First-principles data

Task: estimate the DFT (PBEsol) result for In2AlGa2As4Sb [Cm].
Answer: formation energy referenced to the Imm2 phases of In2Ga3As4Sb and In2Al3As4Sb -1.824 meV atom⁻¹